DFT results

Crystal, System, Method, Ti-Br distance (bond that the reaction breaks) [Å], Ti-Br Mayer bond order (bond that the reaction breaks), Ti-Ge distance (bond that the reaction forms) [Å], Ti-Ge Mayer bond order (bond that the reaction forms), Ge-Br distance (bond that the reaction forms) [Å], Ge-Br Mayer bond order (bond that the reaction forms)
intermediate species in the gas-phase formation of Ti(GeH2Br)Br3 from TiBr4 and GeH2 via insertion, "singlet, containing both reactant and product bonds, off the reaction pathway", ωB97X-D3(BJ), 2.62, 0.60, 2.73, 0.54, 2.45, 0.68